Calculated properties

Q: What does HSE03 give for Heusler ScPd₂Sn [Fm3̄m, #225] (uniaxial strain ∥ [001]: +2%)?
A: The electronic density of states near the Fermi level (within about 0.2 eV) is 0.384 states/eV per atom and the average vF is 6.174 10⁵ m/s.

Q: What does hybrid DFT (HSE06) give for Ca2YCu3 [P4/mmm] (remark: doubtful: it includes the strain energy of another functional's geometry)?
A: The formation energy per atom is -0.09 eV/atom.

Task: estimate the DFT (LDA) result for Cs2NaLiSe2 [P-4m2].
Answer: formation energy per atom -1.19 eV/atom

Task: estimate the hybrid DFT (HSE06) result for B2 VRu [Pm-3m] (-1% biaxial strain in the (111) plane).
Answer: electronic density of states near the Fermi level (within about 0.2 eV) 1.174 states/eV per atom, average vF 4.050 10⁵ m/s, E(ε) − E(0) 1.779 meV per atom and mean in-plane normal stress in the tension-positive convention -3.333 GPa

Task: estimate the DFT (PBEsol) result for W2CuPt [P4/mmm].
Answer: stiffness matrix element C44 148.7 GPa, free-carrier plasma energy averaged over all directions 6.356 eV, basal-plane Drude plasma energy ħω_p 6.621 eV, Drude plasma energy ħω_p along the c axis 5.790 eV, mean ρ0 × λ over crystal directions 7.081 10⁻¹⁶ Ω m² and basal-plane ρλ 6.449 10⁻¹⁶ Ω m²

Task: estimate the rVV10 result for KLi2Bi [Pmmn] (remark: doubtful: the gap is so narrow that the bands may be inverted).
Answer: mh* (harmonic average over directions) 0.143 m_e

Task: estimate the hybrid DFT (HSE06) result for ScAgCd₂ [Fm3̄m, #225].
Answer: volume per atom 20.0 Å³/atom

Q: What does DFT (r2SCAN) give for MnNiO₂ [Cmmm, #65] (remark: doubtful; without LO-TO splitting)?
A: The ω_max(Γ) is 515 1/cm.

Task: estimate the DFT (PBEsol) result for Li₃YP₂ [P3̄m1, #164].
Answer: volume per atom 15.6 Å³/atom

Task: estimate the r2SCAN+rVV10 result for Y₂RuNiZn [Imm2, #44].
Answer: volume per atom 18.8 Å³/atom

Q: What does DFT (r2SCAN) give for ordered NaAlS₁.₅Se₀.₅ [C2, #5] (remark: without LO-TO splitting)?
A: The ω_max(Γ) is 448 1/cm.

Q: What does DFT (PBEsol) give for TaTiPd₂ [P4mm, #99] (remark: without LO-TO splitting)?
A: The ω_max(Γ) is 267 1/cm.

Q: What does hybrid DFT (HSE06) give for MgGe₅ [P6̄2m, #189]?
A: The computed VBM–CBM gap is 0.00 eV.

Task: estimate the DFT (r2SCAN) result for Y₂NiGa [P4/mmm, #123] (remark: doubtful).
Answer: average vF 4.170 10⁵ m/s

Task: estimate the DFT (PBEsol) result for ZrCu₂Ga [Fm3̄m, #225] (uniaxial strain ∥ [111]: -0.75%).
Answer: electronic density of states near the Fermi level (within about 0.2 eV) 0.295 states/eV per atom, average vF 7.483 10⁵ m/s, E(ε) − E(0) 0.414 meV per atom and σ (uniaxial, tension positive) -1.290 GPa

Q: What does hybrid DFT (HSE06) give for Mo₅Nb₃ [P4/mmm, #123] (remark: doubtful: it includes the strain energy of another functional's geometry)?
A: The formation energy per atom is -0.14 eV/atom.

Task: estimate the optB86b-vdW result for HfSn4Se10 [P-3m1].
Answer: computed VBM–CBM gap 0.54 eV

Q: What does WC give for ScAgF₄ [P4/mmm, #123] (remark: doubtful)?
A: The mh* (harmonic average over directions) is 4.198 m_e.

Task: estimate the DFT (LDA) result for LaSc2Cu [P4mm].
Answer: volume per atom 22.1 Å³/atom

Task: estimate the MACE-MPA-0 (machine-learned potential) result for Ta₂Nb₂AsN₃ [Pmm2, #25] (+0.8% (001) biaxial strain) (remark: doubtful: it relaxed to a cell whose proportions differ from the given one's by over 8%).
Answer: volume per atom 12.8 Å³/atom

Q: What does HISS give for Ti3Mo2Pt [P4/mmm]?
A: The electronic density of states near the Fermi level (within about 0.2 eV) is 0.808 states/eV per atom.

Task: estimate the r2SCAN+D3(BJ)-ATM result for NaLi₂Se₉ [Imm2, #44].
Answer: electronic density of states near the Fermi level (within about 0.4 eV) 0.263 states/eV per atom

Task: estimate the LDA (VWN) result for ordered Ge₀.₅Si₀.₅C [P4̄m2, #115] (+3% (001) biaxial strain).
Answer: computed VBM–CBM gap 1.70 eV

Task: estimate the DFT (PBEsol) result for ordered In₀.₅Al₀.₅P [P4̄m2, #115] (at 1 GPa).
Answer: volume per atom 22.5 Å³/atom